Computed values

* Hf2 O1 Si1 [P63/mmc, hexagonal], +1% biaxial strain in the (0001) plane: PET-OMat-S (machine-learned potential) ΔE vs. the undeformed cell 2.209 meV atom⁻¹, average in-plane stress (tensile positive) 2.182 GPa
* Al6P2AsSb3 [P3m1], +1.5% biaxial strain in the (11-20) plane: vdW-DF3-opt2 ΔE vs. the undeformed cell 4.538 meV atom⁻¹, average in-plane stress (tensile positive) 1.909 GPa